First-principles data

When PtAu5Zn2 (space group R-3m) (far pair) is calculated with HSE06, the D(E) averaged from about 0.4 eV below to about 0.4 eV above EF is 0.287 states/eV per atom. We ran r²SCAN on the (010) face of ordered CdS0.5Te0.5 (space group No. 26) (t_film = 22.5 Å) and found that its theoretical smallest valence-to-conduction band gap at the same k-point is 1.038 eV. We ran WC on niobium monoselenide (space group No. 187) and found that its D(E) averaged from about 0.4 eV below to about 0.4 eV above EF is 0.697 states/eV per atom. We ran PET-OMAD-S (machine-learned potential) on the (11-20) face of La3P2 (space group No. 166) (t_film = 8.3 Å) and found that its surface energy is 0.79 J/m². When a Pd-for-Si substitution in dihafnium silicide (space group No. 140) (substituted fraction x = 1/8) is calculated with r²SCAN, the D(E) averaged from about 0.4 eV below to about 0.4 eV above EF is 0.581 states/eV per atom. When Hf2ZrNbN4 (space group No. 187) is calculated with PET-MAD-S 1.6 (machine-learned potential), the lowest zone-center optical phonon frequency (negative if imaginary) is 91.39 cm^-1. We ran N12-SX on the (100) face of PtGeS (space group No. 29) (t_film = 11.7 Å) and found that its ionization potential (IP) is 4.98 eV. When MnC6N6H8O2 (space group No. 12) is calculated with rVV10, the maximum local spin moment is 4.293 Bohr magnetons. When TiSiGe (space group No. 43) is calculated with r²SCAN, the D(E) averaged from about 0.4 eV below to about 0.4 eV above EF is 0.349 states/eV per atom. When NaTaN2 (space group No. 122) is calculated with GW (G0W0@r²SCAN), the theoretical bandgap energy is 3.82 eV. We ran r²SCAN on a neutral vacant Al site (site 3 of 3) in InGa2Al3P6 (space group No. 156) (supercell size: 48 atoms) and found that its theoretical maximum bandgap in the neighbourhood of the Fermi energy is 1.327 eV and its theoretical highest occupied to lowest unoccupied eigenvalue gap is 0.000 eV. We ran HSE06 on Mg2HfZrSb4 (space group No. 10) and found that its theoretical bandgap energy is 0.00 eV.